DFT results

Crystal  System  Functional  Remark  Result
non-crystalline SiO2 with 4.1 surface OH per nm²  reaction O-H* + SiMe3(NC4H8) → O-SiMe3* + pyrrolidine (first ligand exchange), 1.45 nm² cell  r2SCAN+rVV10  one patch of a glass that a learned potential made  d(Si-O) of the new bond, product 1.68 Å
Si(111) capped by a monolayer of F, one on each topmost Si  etch step (*Si)3SiF + H2O(g) + H2O(g) → (*Si)3Si(OH) + HF(g) + H2O(g) (H2O replacing F, with a second H2O as the proton's relay), 1.15 nm² cell  r2SCAN+rVV10  -  bond length of the newly formed Si–O bond in the product state 1.64 Å